tetragonal WCoCuAl(110) (space group P4mm, #99), film thickness 7.9 Å / DFT-PBEsol / net magnetization 0.19 μB/atom